We ran CAM-B3LYP on PdCa<sub>2</sub>O<sub>4</sub> (space group No. 65) and found that its theoretical band gap is 6.00 eV. When Sn<sub>3</sub>Ag<sub>2</sub> (space group No. 164) is calculated with vdW-DF2, the DOS within ~0.2 eV of E<sub>F</sub> is 0.516 states/eV per atom, the isotropic shear modulus μ (Hill approximation) is 1.69 GPa, the Young's modulus (Voigt–Reuss–Hill average) is 4.99 GPa, the C<sub>11</sub> is 35.30 GPa, the C<sub>12</sub> is 29.08 GPa and the C<sub>13</sub> is 33.53 GPa. When HfFeNiSi2 (space group I-4m2) (-0.8% uniaxial strain along [001]) is calculated with HSE06, the DOS within ~0.2 eV of E<sub>F</sub> is 0.296 states/eV per atom, the strain energy E<sub>s</sub> is 0.716 meV per atom and the σ (uniaxial, tension positive) is -2.285 GPa. When Ba4PI4Br (space group C2/m) is calculated with PBEsol, the ε<sub>s</sub> is 9.4. We ran rSCAN on Al<sub>2</sub>ZnCuBa<sub>2</sub> (space group No. 187) (remark: doubtful: it includes the strain energy of another functional's geometry) and found that its formation energy per atom is -0.13 eV per atom. When ordered Ba<sub>0.5</sub>Sr<sub>0.5</sub>AgP (space group No. 164) (under biaxial strain of -3.6% in the (0001) plane, other dimensions fixed) is calculated with PBEsol, the strain energy E<sub>s</sub> is 38.51 meV per atom and the half-trace of the in-plane stress tensor (compression negative) is -7.592 GPa. When Sb4S5 (space group P21) is calculated with PET-OMAD-S+D3(BJ) (machine-learned potential), the minimum optical phonon frequency ω<sub>min</sub> at the Γ point (imaginary modes negative) is 31.83 cm-1. When B-type Sc2O3 (space group C2/m) (-1.5% uniaxial strain along [001]) is calculated with r2SCAN+rVV10, the strain energy E<sub>s</sub> is 2.536 meV per atom and the σ (uniaxial, tension positive) is -4.902 GPa. When Al<sub>5</sub>PtCu<sub>4</sub> (space group No. 123) is calculated with WC (remark: doubtful: it includes the strain energy of another functional's geometry), the formation energy per atom is -0.34 eV per atom. We ran MACE-MPA-0 (machine-learned potential) on Zn<sub>2</sub>SnMg<sub>2</sub>O<sub>5</sub> (space group No. 160) and found that its C<sub>11</sub> is 110.9 GPa, its C<sub>12</sub> is 116.0 GPa, its C<sub>13</sub> is 49.07 GPa, its C<sub>33</sub> is 199.2 GPa and its C<sub>44</sub> is -67.04 GPa. We ran PET-MAD-S 1.6 (machine-learned potential) on PtAuScMg (space group No. 99) and found that its minimum optical phonon frequency ω<sub>min</sub> at the Γ point (imaginary modes negative) is 66.14 cm-1. We ran PBEsol on MgCN<sub>2</sub> (space group No. 166) ((11-20) in-plane biaxial strain of +1%) and found that its strain energy E<sub>s</sub> is 1.737 meV per atom and its half-trace of the in-plane stress tensor (compression negative) is 2.789 GPa. We ran PBEsol on Sc3O (space group R-3c) and found that its volume per atom is 17.2 A^3/atom. When InAgNi<sub>4</sub> (space group No. 65) is calculated with r2SCAN, the minimum optical phonon frequency ω<sub>min</sub> at the Γ point (imaginary modes negative) is 96.93 cm-1. We ran PBEsol on Ga<sub>4</sub>Al<sub>2</sub>PAs<sub>5</sub> (space group No. 25) and found that its bulk modulus B<sub>0</sub> is 73 GPa. We ran r2SCAN+rVV10 on In<sub>3</sub>NiLa<sub>4</sub> (space group No. 25) and found that its DOS within ~0.2 eV of E<sub>F</sub> is 0.876 states/eV per atom. We ran r2SCAN on ordered ZnGePSb<sub>0.5</sub>As<sub>0.5</sub> (space group No. 1) and found that its formation energy per atom is -0.18 eV per atom. We ran PBEsol on ordered Hf<sub>0.5</sub>Ti<sub>0.5</sub>Cu<sub>2</sub>Al (space group No. 187) and found that its C<sub>33</sub> is 277.1 GPa, its C<sub>44</sub> is 72.64 GPa, its ν<sub>VRH</sub> is 0.271, its aggregate compressional wave velocity V<sub>P</sub> is 5.664 km s⁻¹, its shear sound speed (polycrystalline) is 3.175 km s⁻¹ and its θ<sub>D</sub>^el is 434.1 K. When Ni2CuAl (space group P4/mmm) is calculated with PBEsol (remark: without LO-TO splitting), the highest-frequency Γ mode without LO–TO splitting is 331 cm-1. We ran HSE06 on MoAu (space group P21/m) (remark: doubtful) and found that its DOS within ~0.2 eV of E<sub>F</sub> is 0.443 states/eV per atom. We ran SOGGA11-X on CuNa<sub>3</sub>Cl<sub>4</sub> (space group No. 121) and found that its theoretical minimum direct band gap is 5.474 eV. When Au3Zn (space group P-6m2) is calculated with r2SCAN, the basal-plane ρ<sub>e</sub>-ph at room temperature is 9.324 μΩ·cm, the ρ<sub>c</sub> (phonon-limited, 300 K) is 9.524 μΩ·cm, the electron-phonon coupling parameter is 0.507 and the electronic mean free path ℓ at room temperature is 11.77 nm. We ran r2SCAN on ordered LiAl<sub>0.5</sub>In<sub>0.5</sub>Se<sub>0.5</sub>S<sub>1.5</sub> (space group No. 1) and found that its maximum phonon frequency at Γ (simulation cell) is 429.6 cm-1 and its mixing energy relative to Li<sub>2</sub>Al<sub>2</sub>SeS<sub>3</sub> and Li<sub>2</sub>In<sub>2</sub>SeS<sub>3</sub> in the C2 structure is -0.561 meV per atom. When GeTe<sub>2</sub> (space group No. 92) is calculated with r2SCAN50+SOC, the theoretical band gap is 2.74 eV. Measurements on GeTe2 (cubic) find an optical gap of 0.7 eV (film, annealed at 200 °C, crystallised, some Te-Te bonds, Tauc plot).